Pb<sub>2</sub>Cs<sub>2</sub>Br<sub>3</sub>I<sub>3</sub> in Pmmm was studied in SCAN, where its effective mass of electrons equals 0.19 m₀. CdGe2I6 in P-3m1 (+1.5% shear strain between [11-20] and [1-100]) was studied in rev-vdW-DF2 (remark: doubtful), where its effective mass of electrons equals 0.63 m₀. YScMgO<sub>4</sub> in Aem2 (at p = 3 GPa) was studied in PBE, where its effective mass of electrons equals 1.13 m₀. Within r²SCAN, Ba3HfTi2O9 in Pmm2 (+2.4% biaxial strain in the (100) plane, other dimensions held) (remark: doubtful) is found to have an effective mass of electrons of 0.95 m₀. Within PW91, a sheet of SnSe (remark: doubtful) is found to have an effective mass of electrons of 0.13 m₀. In the lab, SnZn2O4 (Fd-3m) shows an electron mass of 0.23 m_e. Within PBEsol, SnZn<sub>2</sub>O<sub>4</sub> in Pbam is found to have an effective mass of electrons of 0.17 m₀. Within PBEsol, ordered Ga<sub>0.5</sub>Al<sub>0.5</sub>As in Cm (remark: doubtful) is found to have an effective mass of electrons of 0.19 m₀. Experimentally, unstrained AgCl (Fm-3m) has an electron mass of 0.431 m_e (polaron mass, cyclotron resonance). Within PBE, rock-salt AgCl in Fm-3m (biaxially strained by +0.8% in the (111) plane) is found to have an effective mass of electrons of 0.27 m₀.